Zr2GaSb3 (P-4m2)
functional: PBEsol
bulk modulus B: 102 GPa

Ga2V3O8 (C2/c)
functional: r2SCAN+U
bulk modulus B: 169 GPa

Li4Mo3O8 (C2)
functional: r2SCAN+U
bulk modulus B: 76 GPa

ordered Hf0.25Ti0.75N (Pm-3m)
functional: r2SCAN
bulk modulus B: 288 GPa

Lu2IrIn (Fm-3m)
functional: r2SCAN
bulk modulus B: 110 GPa

K2CoCr4O14·2H2O (P-1)
functional: r2SCAN+rVV10
bulk modulus B: 33 GPa

δ-TaON
functional: r2SCAN+rVV10
bulk modulus B: 225 GPa

NbPt8 (I4/mmm)
functional: r2SCAN
bulk modulus B: 270 GPa

Sr4ZnSi3 (Pmm2)
functional: r2SCAN
bulk modulus B: 39 GPa

ThB12 (Fm-3m)
functional: PBEsol
bulk modulus B: 238 GPa

TiSeS (P21/m)
functional: r2SCAN+D4
bulk modulus B: 34 GPa

MnFeCo2 (P4/mmm)
functional: r2SCAN
bulk modulus B: 205 GPa